First-principles data

Task: estimate the rev-vdW-DF2 result for orthorhombic VP (Cmcm).
Answer: density of electronic states g(E) within roughly 0.2 eV on either side of the Fermi level 0.711 states/eV per atom and average Fermi velocity 2.784 10⁵ m/s